Calculated properties

crystal & space group & method & result & experiment \\
\hline
W3B2 & P4/mbm & DFT (r2SCAN) & density 16.58 g/cm³; energy above competing phases 34 meV/atom; cohesive energy 7.53 eV/atom; states at Fermi level 0.40 per eV per atom & - \\
Sr2FeHfO6 & C2/m & r²SCAN+rVV10 & density 6.79 g/cm³; energy above competing phases 60 meV/atom; cohesive energy 6.23 eV/atom & - \\
CaMo2F14 & R-3 & r²SCAN+U+rVV10 & density 3.56 g/cm³; energy above competing phases 35 meV/atom & - \\
KSc12Mg12B42 & P-62m & r²SCAN+rVV10 & density 2.78 g/cm³; energy above competing phases 30 meV/atom; cohesive energy 5.59 eV/atom; states at Fermi level 0.19 per eV per atom & - \\
Ba2Mg4Mn2Rh3Pd4 & Cm & r²SCAN+rVV10 & density 6.60 g/cm³; energy above competing phases 60 meV/atom; cohesive energy 4.09 eV/atom; states at Fermi level 0.46 per eV per atom & - \\
Mg2SeS & Pnma & SCAN & density 2.73 g/cm³ & - \\
Sc4Sb3Te & Cmmm & r²SCAN+rVV10 & density 5.56 g/cm³; energy above competing phases 8 meV/atom; cohesive energy 4.68 eV/atom; states at Fermi level 0.29 per eV per atom & - \\
CaLa2O3(CO3) & P-62m & DFT (r2SCAN) & density 4.76 g/cm³; energy above competing phases 56 meV/atom; cohesive energy 6.49 eV/atom & - \\
AcRhSi3 & P4/nmm & DFT (r2SCAN) & density 7.30 g/cm³; cohesive energy 5.25 eV/atom; states at Fermi level 0.477 per eV per atom & - \\
Gd6Y6Al16Si3O48 & R3 & DFT (r2SCAN) & density 5.23 g/cm³; energy above competing phases 31 meV/atom; cohesive energy 6.74 eV/atom & - \\
BaAl2 & Imma & DFT (r2SCAN) & density 3.89 g/cm³; cohesive energy 3.36 eV/atom; states at Fermi level 0.112 per eV per atom & - \\
Sr2NiPdB2N2 & P-4m2 & DFT (r2SCAN) & density 5.80 g/cm³; energy above competing phases 46 meV/atom; cohesive energy 5.18 eV/atom; states at Fermi level 0.07 per eV per atom & - \\
CaGa4 & C2/m & DFT (r2SCAN) & density 5.34 g/cm³; energy above competing phases -26 meV/atom; cohesive energy 3.11 eV/atom; states at Fermi level 0.15 per eV per atom & - \\
tetragonal Fe3B & I-4 & DFT (r2SCAN) & density 7.53 g/cm³; energy above competing phases 37 meV/atom; cohesive energy 5.19 eV/atom; states at Fermi level 0.50 per eV per atom & density = 7.3 g/cm³ (tetragonal, theoretical density) \\
MgSn4Se5 & R-3m & r²SCAN+rVV10 & density 5.78 g/cm³; energy above competing phases 68 meV/atom; cohesive energy 3.53 eV/atom; states at Fermi level 0.02 per eV per atom & - \\
Mg3NiO4 & Cm & r²SCAN+U & density 3.42 g/cm³; energy above competing phases 217 meV/atom & - \\